First-principles data

[PET-OMat-S (machine-learned potential)] CdSnI2Br2 [C2/m] (remark: doubtful: it includes the strain energy of another functional's geometry): E_mix (ref. CdSnBr4 and CdSnI4, both C2/m) = 3.254 meV/atom